Computed values

According to DFT (r2SCAN), cubic aluminum nitride [F-43m, cubic] (temperature: 300) has a r2SCAN BTE lattice thermal conductivity along c at 300 K of 313.13 W/(m K). As measured, AlN (P63mc) has a thermal conductivity of 180 W/(m K) (ceramic, sintered).
At the r2SCAN+rVV10 level, Li2ThN2 [P-3m1, trigonal] shows a hole effective mass in the heaviest direction of 0.91 m_e, a splitting between the top two valence bands at the VBM of 1.12 eV, a minimum CB to CB+1 separation ΔE_min around the CBM of 1.49 eV, a smallest energy separation to the next band among states near the valence band maximum of 0.78 eV, an energy separation between the CBM and the opposite-spin conduction band edge of 0.00 eV and an energy separation between the VBM and the opposite-spin valence band edge of 0.00 eV.
According to DFT (r2SCAN), Tl3BO3 [P63/m] has a D_calc of 7.94 g/cm3, an energy relative to the most stable decomposition products of -44 meV/atom and an E_coh per atom of 4.45 eV atom⁻¹.
At the Boltzmann equation in r2SCAN level, KBeB3N4 [P1, triclinic] (temperature: 300) shows a r2SCAN BTE lattice thermal conductivity at 300 K, averaged over x, y and z of 17.77 W/(m K), a lattice thermal conductivity along the least conductive direction at 300 K (r2SCAN) of 1.91 W/(m K), a r2SCAN anisotropy ratio (max/min) of the lattice thermal conductivity κL at 300 K of 13.6, a mean relative phonon linewidth at 300 K (r2SCAN) of 3.1 % and a wave-like tunneling fraction of the lattice thermal conductivity at 300 K from the Boltzmann transport equation with r2SCAN of 2 %.
According to hybrid DFT (HSE06), Rb2AgPdI5 [P4/mmm, tetragonal] has a computed smallest valence-to-conduction band separation at the same k-point of 1.42 eV.
At the r2SCAN+rVV10 level, NaRaF3 [R-3c] (remark: without LO-TO splitting) shows a highest Γ-point phonon frequency of 409 1/cm.
At the phonons alone in PBEsol, at 300 K level, LaCoGe3 [I4mm, tetragonal] shows a 300 K mean free path of conduction electrons of 8.6 nm.
At the DFT (r2SCAN) level, RbPN2 [I-42d, tetragonal] shows a volume per atom of 13.1 Å^3/atom.
At the DFT (r2SCAN) level, Sc3MoC4 [Immm] shows a magnetization M of 0.00 μ_B/atom.
At the strained cells' levels (r2SCAN, without spin-orbit coupling) level, TlScTe2 [R-3m, rhombohedral] (temperature: 600, bands: hse06, carriers: electrons, doping: 19) shows an electron deformation potential of 1.2 eV.
According to hybrid DFT (HSE06), Lu8Os3O12F24 [P-4m2, tetragonal] has a computed smallest valence-to-conduction band separation at the same k-point of 5.18 eV.
According to r2SCAN+rVV10, LuIrC [P4/mmm] has a largest principal value of ωp of 9.96 eV and a ratio of the highest to the intermediate plasma energy ħω_p of 2.4.